First-principles data

With AM05, we obtain for orthorhombic CoSnAl$_{2}$ (space group Cmcm) (remark: doubtful: it includes the strain energy of another functional's geometry) an energy of formation of -0.23 eV/atom.
Calculations on orthorhombic Pt$_{2}$CoPdNi$_{4}$Si$_{4}$ (space group Amm2) (+1% biaxial strain in the (001) plane) with SOGGA11 yield a density of states within about 0.4 eV of the Fermi level of 0.460 states/eV per atom, an energy relative to the unstrained cell of 1.915 meV/atom and a mean in-plane stress, positive in tension of 2.590 GPa.
Calculations on In4NP2As (space group P-4m2) (Pmm2 order with 57% unlike pairs) with hybrid DFT (HSE06) (remark: doubtful: it includes the strain energy of another functional's geometry) yield an energy relative to the Pmm2 order with 29% unlike pairs of -4.331 meV/atom.
With BEEF-vdW, we obtain for cubic Na2WBr6 (space group Fm-3m) a volume of 31.3 Å³/atom.
With MACE-MPA-0 (machine-learned potential), we obtain for monoclinic SnSb$_{2}$O$_{6}$ (space group C2/c) (-0.8% biaxial strain in the (001) plane) a volume of 13.5 Å³/atom.
Calculations on monoclinic Sr$_{2}$Mg$_{2}$AgAu$_{3}$Zn$_{2}$ (space group C2) with MACE-MPA-0 (machine-learned potential) yield a volume of 22.9 Å³/atom.
Calculations on tetragonal Pb$_{4}$Rh$_{2}$Au$_{2}$CN (space group I4/mmm) with MACE-MPA-0 (machine-learned potential) yield a volume of 21.2 Å³/atom.
Calculations on tetragonal Sr$_{3}$Al$_{2}$O$_{6}$ (space group I4/mmm) (-2.4% biaxial strain in the (100) plane) with DFT-PBEsol yield a volume of 12.5 Å³/atom.
With DFT (r2SCAN), we obtain for monoclinic Ag$_{4}$C$_{4}$N$_{4}$Te$_{3}$S (space group Pm) (+3% biaxial strain in the (001) plane) an onset of strong absorption (10 per μm) of 3.009 eV, a reflectance at 589 nm of 16.14 %, a refractive index at 589 nm of 2.343, a refractive index at 193 nm of 1.722 and an extinction coefficient at 193 nm of 0.961.
Calculations on tetragonal Fe$_{2}$Pd$_{3}$Au (space group P4/mmm) (spins ferromagnetic) with DFT (LDA) yield a net moment of 1.11 μB/atom.
With DFT (LDA), we obtain for tetragonal MoB a density of states within about 0.2 eV of the Fermi level of 0.330 states/eV per atom.
Calculations on tetragonal Hf$_{3}$VFe$_{4}$ (space group P4/mmm) with PBEsol+SOC yield a density of states within about 0.2 eV of the Fermi level of 0.704 states/eV per atom, a largest spin moment on one atom of 0.705 μB and a largest orbital moment on one atom, in size of 0.016 μB.
With DFT (r2SCAN), we obtain for V3WCN2 (space group Imm2) a lattice constant a of 4.101 Å, a lattice constant b of 4.144 Å, a lattice constant c of 8.209 Å, a density of 8.968 g/cm³, a mean distance to the nearest neighbour of 2.034 Å and a shortest distance from N to its first shell of neighbours of 2.026 Å.
Calculations on rhombohedral Sr$_{2}$IrPt (space group R3m) with revTPSS (remark: doubtful: it includes the strain energy of another functional's geometry) yield an energy of formation of -0.31 eV/atom.
With DFT (r2SCAN), we obtain for cubic TiMnCo$_{4}$ (space group F-43m) (remark: doubtful) a density of states within about 0.2 eV of the Fermi level of 0.863 states/eV per atom, a spin polarisation near the Fermi level of -55.60 % and a largest spin moment on one atom of 3.518 μB.
With DFT-PBEsol, we obtain for LaGa2 (space group P6/mmm) (+2% uniaxial strain along [1-100], other dimensions held) (remark: without LO-TO splitting) a top optical phonon of 239 cm-1.
With PBEsol+SOC, we obtain for cubic VPd$_{3}$ (space group Pm-3m) (-1% biaxial strain in the (001) plane) a net moment of 0.31 μB/atom.
Calculations on tetragonal La$_{2}$MnAlO$_{6}$ (space group P4/mmm) with DFT (r2SCAN) yield a density of states within about 0.2 eV of the Fermi level of 0.158 states/eV per atom, a spin polarisation near the Fermi level of 100 % and a largest spin moment on one atom of 3.442 μB.
Calculations on orthorhombic AgGaO$_{2}$ (space group Pna2$_{1}$) with DFT (r2SCAN) yield an onset of strong absorption (10 per μm) of 3.273 eV, a reflectance at 589 nm of 13.09 %, a refractive index at 589 nm of 2.096, an extinction coefficient at 589 nm of 0.247, a refractive index at 193 nm of 1.932 and an extinction coefficient at 193 nm of 0.702.
With r2SCAN0, we obtain for trigonal Cd$_{3}$PbSeTe$_{3}$ (space group P3m1) (on the lattice of Cd3HgSeTe3) a calculated smallest direct gap of 2.440 eV.
Calculations on trigonal Cr$_{2}$SbTe$_{6}$ (space group P-31m) with DFT (LDA) yield a density of states within about 0.2 eV of the Fermi level of 0.521 states/eV per atom, a spin polarisation near the Fermi level of -7.28 % and a largest spin moment on one atom of 2.290 μB.
With hybrid DFT (HSE06), we obtain for trigonal AlSnO$_{3}$ (space group P-31m) a calculated band gap of 3.47 eV.
Calculations on tetragonal Sr$_{2}$AgAuBi$_{2}$ (space group P-4m2) with DFT (r2SCAN) yield a lattice constant a of 5.054 Å, a lattice constant c of 7.152 Å, a density of 8.163 g/cm³, a mean distance to the nearest neighbour of 3.080 Å, a shortest distance from Sr to its first shell of neighbours of 3.073 Å and a longest distance from Sr to its first shell of neighbours of 3.119 Å.
With hybrid DFT (HSE06), we obtain for monoclinic MgSc$_{2}$Se$_{2}$Te$_{2}$ (space group C2) (on the lattice of MgAl2Se2Te2) a calculated smallest direct gap of 2.379 eV.